Calculated properties

crystal, space group, system, method, remark, result
"AlN(10-10), with one NH2 on each top Al and one H on each top N", -, "surface N atom (bonded to H and Al, and to Si of the adsorbate; accepting an H bond from N; level with the adsorbate-free surface's top heavy atom) beside the adsorbed product of the step N-H* + SiCl4 → N-SiCl3* + HCl, coverage 1.08 per nm²", HSE06 ΔSCF on r²SCAN+rVV10 geometries, "its lab check passed, but had no case like this; the product may have lower forms", "N 1s BE (vs. E_vac of the adsorbate-free surface, one-point calibration to experiment) 401.04 eV; N 1s chemical shift referenced to the substrate's own N 1s line 0.10 eV"
fourth transition state in the aqueous cleavage of the Si-Si bond of SiH2(OH)-SiH3 (a cluster model of silicon) by HF2⁻ with NH4⁺, -, "3 further explicit waters, etchant at 1 mol/L, its parts already together, associative path; at this point: H transfer", B3LYP-D4/C-PCM, -, length of the Si–Si bond to the leaving group 4.332 Å; absolute value of the imaginary frequency 794 cm^-1
clean Si(001)-2×1 with its top two layers of Ge, -, "reaction SiH4(g) → SiH3* + H* (dissociative adsorption) at the two atoms of one dimer (bare Ge and bare Ge), lateral cell area of 2.36 nm²", HSE06-D3(BJ)//r²SCAN+rVV10, not checked against measurements, precursor-state adsorption energy before reaction (negative = bound) -0.53 eV
2H-MoSe2 (P63/mmc) with Ru on 4.17% of the Mo sites (6.7×10²⁰ cm⁻³), -, "bulk layered crystal, periodic array of neutral dopants, at the undoped r2SCAN+rVV10 lattice, site symmetry mm2, no spin-orbit coupling", HSE06 on r²SCAN+rVV10 geometries, "not checked against measurements; another form is close in energy, and other methods may prefer it", "undoped-host energy of the conduction valley 0.25 of the way from K toward H, measured from the CBM 0.171 eV; Ev − Ev,K (undoped host) 0.272 eV"
(110) surface of α-PdCl₂, -, "reaction Pd(THF)* + THF(g) → Pd(THF)2* at a top Pd atom (originally bonded to 4 Cl), A = 1.55 nm² per surface cell", RPBE//r²SCAN+rVV10, not checked against measurements; a state may be metastable, reaction energy of the ligand's uptake 0.35 eV
a shorted capacitor of tetragonal (P4mm) PbTiO3 (001) between RuO2-ended SrRuO3(001) electrodes, -, "17 cation planes thick, ending in PbO, cubic perovskite SrRuO3 strained to fit the film, abrupt single-domain model, with Ca in place of all the outermost cations at its top interface, polarized away from the top interface", LDA on r²SCAN+rVV10 geometries, "not checked against measurements; sensitive to spin; a band edge is near the Fermi level in r2SCAN+rVV10, so carriers may spill into the film; a band edge is near the Fermi level in r2SCAN+rVV10, so carriers may spill into the film in the reference capacitor", electron barrier shift ΔΦe at the upper interface (nonstoichiometric minus stoichiometric) 0.14 eV
a-In–Ga–Zn–O with cation ratio In:Ga:Zn = 1:3:2, -, "Zn atom (bonded to 4 O at 1.91 to 2.12 Å), melt-quench model no. 6, without defects", HSE06 on r²SCAN geometries, such values missed their lab check; a learned potential made the glass, electric quadrupole interaction constant C_Q(⁶⁷Zn) 23.2 MHz
α-quartz SiO2, P3221, "F on O's site next to Sn on Si's site, charge 0, C1 symmetry", HSE06 at r²SCAN's lattice, -, d(F–Si) at the defect 1.573 Å
rutile GeO2, P42/mnm, "Hg on Ge's site, charge 0, spin 1, about D2h symmetry, nucleus: O with 2 Ge at 1.84 to 1.87 Å and 1 Hg at 2.08 Å, 2.08 Å from the atom with the most spin, mean of 4 alike", hybrid DFT (HSE06), -, p contribution to the site's PAW-sphere spin magnetisation 0.205 electrons
nucleophilic cleavage by F⁻ of the Si–N bond in the Si(NH₂)₃-NH₂ cluster model of Si3N4 in aqueous media, -, "1 extra explicit H2O, 1 M etchant, associative mechanism", ωB97M-V/SMD//B3LYP-D4, "this method missed its lab check; with so few waters the separated reactants lie too high, so the etchant seems too reactive", Gibbs free energy change from the separated reactants to the product complex at 25 °C -19.8 kJ mol⁻¹
bixbyite La₂O₃, -, S-on-O substitution (S_{O}), hybrid DFT (HSE06), -, FWHM at 300 K of the luminescence from hole capture by a centre of charge -1 0.56 eV
second transition state in the aqueous oxidation of the Si-H bond of Si(OH)3-H by peracetic acid with HF, -, "3 further explicit waters, etchant at 1 mol/L, its parts already together, multistep oxidation; at this point: H-O forms, Si-H breaks and O-O breaks", B3LYP-D4/C-PCM, -, interatomic distance r(Si-H) for the bond to the departing group 1.578 Å; absolute value of the imaginary frequency 585 cm^-1
"the aqueous conversion of [Mg(C2H7O7P2)(H2O)4]⁺ (octahedral, singlet, ligand bound by 2 phosphoryl O, protonated at alcohol O and phosphoryl O ×3) to [Mg(C2H7O7P2)(H2O)5]⁺ (octahedral, singlet, ligand bound by 1 phosphoryl O, protonated at alcohol O and phosphoryl O ×3)", -, "balanced by liquid water; ligand, in any protonation state: 1-hydroxyethane-1,1-diphosphonate", r²SCAN-D4/SMD//B3LYP-D4 with no outer waters, not checked against measurements, standard Gibbs energy difference (products − reactants) at 25 °C 5.3 kJ mol⁻¹
one H atom on free-standing monolayer h-BN with a vacancy cluster of one N and its three nearest neighbours, -, -, HSE06-D3(BJ) on r²SCAN+rVV10 geometries, barely checked against measurements, "adsorption energy at the most favorable site (isolated-atom reference, positive if exothermic) 4.64 eV; relative energy at the most stable site, ½ H₂ reference -2.38 eV; change in adsorption energy from the pristine sheet to the deepest site, negative if more strongly bound -4.61 eV"
a-InZnO (In:Zn = 1:2), -, "Zn atom (with a share of the trapped electrons; neighbours O at 1.95, 1.96 and 2.01 Å; nearest metal In at 2.65 Å; 2.09 Å from the defect) at an O vacancy (charge 0; the missing O was bonded to 2 In and 2 Zn; nearest metals In at 1.7 Å, Zn at 2.1 Å, Zn at 2.4 Å, In at 2.6 Å and Zn at 3.2 Å)", r²SCAN ΔSCF, not checked against measurements; a learned potential made the glass; it may ionize in a larger cell, core-electron binding energy shift ΔCEBE of Zn 2p from the Zn mean in the defect-free film -0.17 eV
reactant complex of the gas-phase silylation MoO2(acac)2 + SiH2Cl2 → MoO2(SiHCl2)(acac) + Hacac, -, "singlet; Hacac: acetylacetone (enol), acac: acetylacetonate", ωB97X-D3(BJ), -, d(Mo–O) for the bond broken by the reaction 1.99 Å; molybdenum-oxygen bond order from Mayer analysis for the bond that the reaction breaks 0.98; d(H–Si) for the bond broken by the reaction 1.47 Å; hydrogen-silicon bond order from Mayer analysis for the bond that the reaction breaks 0.94; d(Mo–Si) for the bond formed by the reaction 4.12 Å; Mo–Si Mayer BO (bond made in the reaction) 0.00
TaBr₅ adsorbed on the Si-terminated (101̄2) face of TaSi₂ after preadsorption of 6.5 CH₃ species per nm², -, lateral cell area: 1.53 nm², RPBE//rev-vdW-DF2, the same calculation in rev-vdW-DF2 missed its lab check on clean surfaces; the surface itself rearranges, "surface binding energy of the adsorbate, Eb (negative if bound) 0.33 eV"
the transition state for diffusion of N into the ferromagnetic Ni(111) surface, -, "2.1 N atoms/nm², between its most stable site up to 2.15 Å deep and that 2.15 to 4.3 Å deep", rev-vdW-DF2, -, maximum host-atom displacement 0.26 Å; energy penalty for host lattice deformation 1.15 eV
bare Al(111), -, "band of the antisymmetric N-C stretch of CH3 bonded to N (one mode per cell) at the reacting site after the step SiMe3(NMe2) → SiMe3* + NMe2*, 1.1 nm² cell", r²SCAN+rVV10, not checked against measurements; the product may have lower forms, surface-normal component of the infrared intensity per cell 0.0 km/mol
isolated W adatom on Cu(111) with 25% Pb in the top layer, -, -, transition-state theory on PBEsol with r²SCAN+rVV10's prefactor, "not checked against measurements; the adatom is metastable, as it's lower once it enters or rearranges the surface; functionals disagree on its spin; the added element's arrangement is assumed", "rate constant k_hop(25 °C) per path, easiest direction 0.00096 s⁻¹; rate constant k_hop(100 °C) per path, easiest direction 1.2 s⁻¹; rate constant k_hop(250 °C) per path, easiest direction 4100 s⁻¹; rate constant k_hop(400 °C) per path, easiest direction 380000 s⁻¹"
O vacancy near the interface of SiO₂ on the polar faces of Al₀.₂₅Ga₀.₇₅N, -, "3.0 Å into the amorphous SiO2 from interface 1, the metal face, (0001), of Al0.25Ga0.75N against SiO2, total charge 0, reaction: Si-Si + H2O → Si-OH + H-Si", RPBE, one path at one site in one model; may include a change elsewhere in the stack; not checked against measurements, "EIS relative to neutral site + H₂O(g) -0.59 eV; ETS − E(site⁰) − E(H₂O, gas) 2.47 eV; EFS relative to neutral site + H₂O(g) -0.07 eV"
Au, Fm3̄m, "vacancy-assisted Ag migration, substitutional on the Au site, paired with V_Au", RPBE on r²SCAN geometries, not checked against measurements, "barrier to long-range 3D migration 0.50 eV; E_saddle,max (solute hops) − E_min (solute–vacancy pair) 0.50 eV; vacancy–solute binding energy, positive for attraction 0.00 eV"
a free-standing (101) film of 12 cation layers cut from polar orthorhombic (Pca21) ZrO2, -, "polar axis c, bare, faces named by its polarization as cut", one-shot HSE06 on r²SCAN+rVV10 orbitals and geometries, "not checked against measurements; the film left that phase as it relaxed, and what it became depends on the search; the k-mesh can miss a band edge", electron affinity E_vac − EC on the side with positive bound polarization charge 1.38 eV; E_vac − E_CBM at the negative polar face 1.38 eV
"Hf/C co-substituted B1-Al₀.₆₇Sc₀.₃₃N (Hf on 4.17% of cation sites, C on 4.17% of anion sites)", -, "0 GPa, Al₃₀Sc₁₆Hf₂C₂N₄₆ quasirandom supercell, single configuration", HSE06 on r²SCAN+rVV10 geometries, not checked against measurements, "VBO vs. wurtzite phase, anion-site alignment 0.27 eV; CBM relative to wurtzite CBM (aligned at the anions) -1.03 eV"